When NaPb$_2$Mn$_2$V$_3$O$_{12}$ (No. 122) is calculated with r2SCAN+U, the formation energy is -2.21 eV/atom.

When ZnCo$_3$S$_4$ (No. 156) is calculated with r2SCAN, the formation energy is -0.60 eV/atom.

We ran r2SCAN on Rb$_2$ZnAlAs$_2$Br (No. 119) and found that its formation energy is -1.01 eV/atom.

Measurements on Mg2Ge (Fm-3m) find a formation enthalpy of -115 kJ/mol, or -0.399 eV/atom (CaF2 type (C1), 298 K). When antifluorite Mg$_2$Ge (No. 225) is calculated with r2SCAN, the formation energy is -0.35 eV/atom.

When MnFeO3 (P-1) is calculated with r2SCAN+U, the formation energy is -1.84 eV/atom.

We ran r2SCAN on CuCdBeGaTe4 (I-4) and found that its formation energy is -0.41 eV/atom.

We ran r2SCAN+U on Cr$_2$P$_2$O$_7$ (No. 15) and found that its formation energy is -2.33 eV/atom.

Experiment gives Ag2O (Pn-3m) a formation enthalpy of -31.05 kJ/mol (298.15 K). When cubic Ag$_2$O (No. 224) is calculated with r2SCAN+rVV10, the formation energy is -0.13 eV/atom.

We ran r2SCAN+U on NaCuO$_2$ (No. 63) and found that its formation energy is -1.13 eV/atom.

We ran r2SCAN on InGa$_{10}$N$_{11}$ (No. 44) and found that its formation energy is -0.58 eV/atom.

We ran HSE06 on ScTiO$_2$(BO$_3$) (No. 9) and found that its formation energy is -3.15 eV/atom.

We ran r2SCAN on full-Heusler LuNi$_2$Sn and found that its formation energy is -0.47 eV/atom.

When HfTiBe$_2$Si$_2$ (No. 164) is calculated with r2SCAN, the formation energy is -0.62 eV/atom.

When ZrSn$_2$O$_6$ (No. 31) is calculated with r2SCAN, the formation energy is -2.47 eV/atom.

When NaCaCu$_2$H$_6$ (No. 225) is calculated with r2SCAN, the formation energy is -0.26 eV/atom.

We ran r2SCAN+D4 on LiSe (No. 194) and found that its formation energy is -0.99 eV/atom.

We ran r2SCAN+rVV10 on BaTaVO$_6$ (No. 26) and found that its formation energy is -3.04 eV/atom.

When Fe$_9$O$_{10}$ (No. 2) is calculated with r2SCAN+U, the formation energy is -1.48 eV/atom.

When SrSc$_2$O$_4$ (No. 63) is calculated with r2SCAN, the formation energy is -3.62 eV/atom.

When Sc$_2$MgB$_2$O$_2$ (No. 166) is calculated with r2SCAN, the formation energy is -2.15 eV/atom.

When K$_2$NaNi$_3$H$_9$ (No. 166) is calculated with r2SCAN, the formation energy is -0.22 eV/atom.

We ran r2SCAN+U on Cu$_3$In$_2$CrO$_6$ (No. 193) and found that its formation energy is -1.51 eV/atom.

We ran r2SCAN on AlSb$_7$O$_{19}$ (No. 5) and found that its formation energy is -1.60 eV/atom.

We ran r2SCAN+rVV10 on MgCdHf$_2$N$_4$ (No. 160) and found that its formation energy is -1.30 eV/atom.

When BaCa2WO6 (R3) is calculated with r2SCAN+U, the formation energy is -3.02 eV/atom.

We ran r2SCAN on Li$_2$ZnSeS (No. 156) and found that its formation energy is -1.22 eV/atom.

When Zr3ON3 (I-43m) is calculated with r2SCAN, the formation energy is -2.17 eV/atom.

We ran r2SCAN on AgInS$_2$ (No. 92) and found that its formation energy is -0.53 eV/atom.

We ran r2SCAN+rVV10 on Y3Au3Bi4 (P3m1) and found that its formation energy is -0.64 eV/atom.

When MgSb$_2$As$_2$Te$_6$I$_2$ (No. 20) (spin polarization neglected) is calculated with r2SCAN, the formation energy is -0.28 eV/atom.

We ran r2SCANh on Ga$_2$Se$_5$ (No. 58) and found that its formation energy is -0.49 eV/atom.

We ran r2SCAN+rVV10 on Cs$_2$Sn$_2$Te$_5$ (No. 15) and found that its formation energy is -0.63 eV/atom.